Computed values

Compound  Space group  Functional  Result
tetragonal Zn5Mn4  I4/mmm, #139  DFT (r2SCAN)  volume dependence of the magnetic moment, ∂ln m/∂ln V 0.69; bulk modulus of elasticity 88.2 GPa
tetragonal Pt4Pd8Ca  I4/mmm, #139  DFT (r2SCAN)  Pd 4d PDOS per atom integrated over occupied states 9.3; EF-referenced center of mass of the occupied Pd 4d partial DOS -2.40 eV; Pt 5d PDOS per atom integrated over occupied states 8.9; EF-referenced center of mass of the occupied Pt 5d partial DOS -3.32 eV
orthorhombic RhTi7  Immm, #71  DFT (r2SCAN)  mean Ti Bader volume 15.4 Å³; mean Rh Bader volume 24.1 Å³
CaGa2Al2  I4/mmm  DFT (r2SCAN)  mean Ca Bader volume 14.6 Å³; mean Ga Bader volume 29.3 Å³; mean Al Bader volume 12.6 Å³